PET-OMat-S (machine-learned potential) run on Ga4AlBAs6 (P3m1) finished: elastic constant C44 = 37.31 GPa, Poisson's ratio (Hill average) = 0.245, Vickers hardness (empirical estimate) = 6.223 GPa, longitudinal speed of sound in a polycrystal = 5.043 km/s, transverse speed of sound in a polycrystal = 2.930 km/s, elastic Debye temperature = 345.0 K